First-principles data

According to PBEsol, Ti diffusion along the Σ3 (110) twist grain boundary in bcc Mo (remark: the same calculation in r2SCAN missed its lab check) has a migration energy of the Ti–vacancy pair on Mo sites along [11̄2] of 1.24 eV and a migration energy of the Ti–vacancy pair on Mo sites along [11̄1̄] of 1.00 eV.